Calculated properties

Calculations on a neutral Si atom on Ga's site in unpassivated clean GaSb(110) surface (1.58 nm² cell) with r²SCAN+rVV10 yield a Si Bader charge, top atomic layer of 0.06 e, a Bader atomic charge of Si in layer 2 of 0.16 e, a Bader charge of Si in the third atomic layer of 0.17 e, a q$_{Bader}$(Si), fourth atomic layer of 0.17 e and a sixth-layer Si Bader charge of 0.16 e.